Mg4As2O [I4/mmm] by r²SCAN => bulk elastic modulus 83 GPa
Ta5Pd2 [I4/mmm] by r²SCAN => Ta-5d N(EF) per eV per Ta atom 0.81, Pd-4d N(EF) per eV per Pd atom 0.20
CaMn4O8 [P-1] by r2SCAN+U => manganese 3d occupation number per atom 4.9, DOS-weighted average of E − E_VBM over occupied Mn 3d states -4.45 eV, oxygen 2p occupation number per atom 5.0, DOS-weighted average of E − E_VBM over occupied O 2p states -3.91 eV
LaGa2Al2 [I4/mmm] by r²SCAN => ε2^inter(3 eV) 22, ε2^inter(5 eV) 8.3
PdSbAs2 [C2/m] by r²SCAN => Pd-4d N(EF) per eV per Pd atom 0.24, Sb-5s N(EF) per eV per Sb atom 0.052, Sb-5p N(EF) per eV per Sb atom 0.58, As-4s N(EF) per eV per As atom 0.030, As-4p N(EF) per eV per As atom 0.17
CsLi2SeBr [I4mm] by r2SCAN+rVV10 => in-plane (ab) hole effective mass 2.3 m0, effective hole mass along the crystallographic c axis 25 m0
Y2Ru [I4/mcm] by r²SCAN => NN Y–Ru separation 2.95 Å
Ti4AlC2S [P-6m2] by r²SCAN => mean atomic volume 13.2 Å3/atom
K2Cd2PoO6 [C2/m] by r²SCAN => E_f -1.31 eV per atom
Ba6IrAu2 [Pnnm] by r²SCAN => average net Bader charge per Ba atom 0.89 e, average net Bader charge per Ir atom -2.11 e, average net Bader charge per Au atom -1.62 e
Co2PdS4 [Fd-3m] by HSE => calculated energy band gap 0.00 eV
C6H6CrN4S2 [P2_12_12_1] by r2SCAN+rVV10 => hydrogen 1s occupation number per atom 0.6, DOS-weighted average of E − E_VBM over occupied H 1s states -7.81 eV, sulfur 3p occupation number per atom 4.3, DOS-weighted average of E − E_VBM over occupied S 3p states -3.63 eV
Ti4Au2Ga5 [P2/m] by r²SCAN => E_f -0.45 eV per atom
CaAu4Zn2Ga [R-3m] by r²SCAN => gold 5d occupation number per atom 9.7, mean energy of the filled gold 5d states measured from the Fermi level -4.91 eV, zinc 3d occupation number per atom 10, mean energy of the filled zinc 3d states measured from the Fermi level -7.65 eV, gallium 4s occupation number per atom 1.5, mean energy of the filled gallium 4s states measured from the Fermi level -6.72 eV
CaZn2In [Pmma] by r²SCAN => Zn–Zn nearest-neighbor distance 2.60 Å, NN Zn–In separation 2.89 Å, NN Ca–Zn separation 3.03 Å
CaIr2Al9 [I4_1/amd] by r²SCAN => DOS at the Fermi level 0.40 per eV per atom